Sr2PdAg (Fm-3m), (110) surface, 13.2 Å film | mTASK (remark: doubtful) | density of states within about 0.2 eV of the Fermi level 0.555 states/eV per atom
(010) double perovskite Ca2NiWO6 surface, 8.3 Å slab | r2SCAN+rVV10 | largest spin moment on one atom 1.675 μB
V10Ga6C (P-31m, no. 162) | SG4 | density of states within about 0.4 eV of the Fermi level 0.751 states/eV per atom
AlAs (aluminium arsenide) | HSE06@PBE | calculated widest gap near the Fermi level 2.089 eV | calculated gap between filled and empty levels 2.089 eV [measured: band gap 2.15 eV (zinc blende, 300 K, indirect)]
Cs3Rb2I5 (C2/m, no. 12) | r2SCAN+rVV10+SOC (remark: doubtful: it includes the strain energy of another functional's geometry) | energy of formation -1.9 eV per atom
RbKGe2H6 (Pm, no. 6) | DFT-PBEsol | mean electron mass 0.78 electron masses
ZnTa2O6 (C2/m) | PET-OMat-S (machine-learned potential) | shear modulus (Hill average) 34.75 GPa | Young's modulus (Hill average) 94.59 GPa | highest zone-centre vibration of the computed cell 842.3 cm⁻¹ | Poisson's ratio (Hill average) 0.361 | longitudinal speed of sound in a polycrystal 4.583 km/s | transverse speed of sound in a polycrystal 2.138 km/s
CuAl2-type Ta2Ni, substitutional iron on the nickel site, substitution level 1/8 | MS0 (remark: doubtful: it includes the strain energy of another functional's geometry) | substitution energy 0.4 eV
(001) AuSnSb surface (P2_13, no. 198), 10.0 Å slab | DFT-r2SCAN | work function 4.4 eV
Mg8Si3GeO16 (Pm) | DFT-r2SCAN | hole mass (harmonic mean over directions) 2.182 m_e | energy of mixing from Mg2SiO4 and Mg2GeO4 in the Pnma structure 2.691 meV/atom
Zr2Nb2CN (P4mm, no. 99), substitutional vanadium on the niobium site (next to 4 C and 1 N), substitution level 1/8 | DFT-r2SCAN | lattice constant a 3.128 Å | lattice constant c 9.167 Å | mean distance from the doped site to its 5 nearest neighbours 2.150 Å | change in volume per atom -1.401 %
Ti2ZrMoSe6S2 (C2, no. 5) | PET-OMat-S (machine-learned potential) (remark: doubtful: it includes the strain energy of another functional's geometry) | energy of formation -1.0 eV per atom